DFT results

[r2SCAN+rVV10] monoclinic CsTe2 in C2: hot-hole cooling rate due to polar phonons = 0.198 eV/ps, hot-carrier effective mass (holes) = 0.320 mₑ, Pekar factor 1/ε_∞ − 1/ε_0 for hot-carrier cooling = 0.0383